{"formula": "IrCoSi4", "sg": "P4/mmm, tetragonal", "xc": "DFT-PBEsol", "remark": "doubtful: it includes the strain energy of another functional's geometry", "formation energy per atom [eV/atom]": -0.6}
{"formula": "MgZnSc4O8", "sg": "F-43m", "xc": "MACE-MPA-0+D3(BJ) (machine-learned potential)", "formation energy per atom [eV/atom]": -3.3}
{"formula": "HfZrCrN3", "sg": "P3m1", "xc": "DFT-PBE", "formation energy per atom [eV/atom]": -1.3}
{"formula": "Li2N3", "sg": "C2/m, monoclinic", "xc": "PBE+D3(BJ)", "formation energy per atom [eV/atom]": 0.2}
{"formula": "Cd2HgZnSe4", "sg": "P3m1, trigonal", "xc": "DFT-PBEsol", "remark": "doubtful: it includes the strain energy of another functional's geometry", "formation energy per atom [eV/atom]": -0.5}
{"formula": "Nb6PtAl", "sg": "Pm-3, cubic", "xc": "PET-OMat-S (machine-learned potential)", "formation energy per atom [eV/atom]": -0.3}
{"formula": "In4AlN3Sb2", "sg": "R3m, rhombohedral", "xc": "DFT-PBE", "formation energy per atom [eV/atom]": -0.1}
{"formula": "Si3As4", "sg": "P31c, trigonal", "xc": "PET-MAD-S 1.6 (machine-learned potential)", "formation energy per atom [eV/atom]": 0.1}